With HSE06 hybrid DFT, we obtain for PbGaBO4 in Pnma, #62 a theoretical energy band gap of 4.30 eV.